DFT results

Ag4 Cu3 (space group #166), neutral N interstitial (N_{i}), Cu-rich limit, 28-atom supercell by r2SCAN -> defect formation energy 1.04 eV
Ba1 Bi3 Pd2 (space group #166), neutral Pd monovacancy (VPd) (next to 6 Bi), relative to the pure elements, supercell of 24 atoms by r2SCAN -> defect formation energy 1.41 eV